First-principles data

* Be₂SnZn₂Te₅ in Imm2: GGA-PBEsol (remark: doubtful) mean electronic relative permittivity 11.25, long-wavelength refractive index (mean over directions) 3.354
* wurtzite SiGe in P63mc: AFQMC cohesive energy 4.380 eV/atom
* BaHOBr in P6₃mc: r²SCAN+D3(BJ) lowest optical phonon at the zone centre (negative if imaginary) 24.52 cm⁻¹, mean electronic relative permittivity 2.869, long-wavelength refractive index (mean over directions) 1.694, birefringence (extraordinary less ordinary index) 0.003
* LuCoPO in P4/nmm: r2SCAN meta-GGA lattice constant a 3.772 Å, lattice constant c 7.744 Å, density 8.467 g/cm³, mean distance to the nearest neighbour 2.186 Å, shortest distance from P to its first shell of neighbours 2.190 Å, longest distance from P to its first shell of neighbours 2.190 Å